Simulation summary

We ran r2SCAN on strontium in ruthenium and found that its change in stacking fault energy per unit solute concentration is -60.896 mJ/m² per at.%, its SFE of the solute-free matrix is 702.062 mJ/m² and its excess volume per solute atom is 11.875 Å³.
We ran r²SCAN+rVV10 with HSE06 band edges on X1-La2SiO5(100) covered by C-type Lu2O3(100) and found that its VBO (Lu2O3 − La2SiO5) is 0.61 eV and its CBO (Lu2O3 − La2SiO5) is 0.09 eV.